DFT results

According to HSE06, Ga$_3$MgNi$_4$ (10$\bar{1}$0) in R$\bar{3}$m, No. 166 (3.6 Å thick film) has an electron work function of 3.83 eV.
At the r2SCAN level, a (100) film of Ca4Sb2N (about 10 Å thick (on the ordered crystal's own axes), with Sr for the outermost Ca) shows an electron work function of 3.96 eV.